r2SCAN on HSE06 geometries predicts that substitutional Ag on the Si site in 4H-SiC (4H polytype, charge -2, spin 1/2, on the hexagonal site of Si, about C1 symmetry, nucleus: Si with 4 C at 1.83 to 1.90 Å, 4.94 Å from the atom with the most spin) (remark: rough, as it's sensitive to the k-mesh; the isotropic part lacks core polarization) has an isotropic ²⁹Si hyperfine coupling a of 16.0 MHz and an axial ²⁹Si hyperfine coupling b (A∥ = a + 2b) of -0.79 MHz.